DFT results

zincblende BAs, complex formed by an As monovacancy and a B monovacancy (V_As–V_B) by DFT-HSE06 (remark: v_As–v_B(-1) can rearrange into a lower defect; v_As–v_B can rearrange into a lower defect) → acceptor level (0/-) above Ev 0.72 eV, acceptor level (0/-) below Ec 1.10 eV
Sr3Ga2O6 (space group I4/mmm), (001)-oriented surface, O-terminated, with Sr beneath by DFT-r2SCAN → average surface stress (fxx + fyy)/2 (positive in tension) 1.6 N/m
Cs2CuF6 (space group I4/mmm), (101)-oriented surface, Cs-terminated, with 3 F beneath by DFT-r2SCAN → surface energy σ 0.12 J/m²
Li4SeO5 (space group C2/c), H at an interstitial site (H_i) by DFT-HSE06 → donor level (+/0) above Ev 3.41 eV, donor level (+/0) below Ec 1.40 eV, acceptor level (0/-) above Ev 3.70 eV, acceptor level (0/-) below Ec 1.10 eV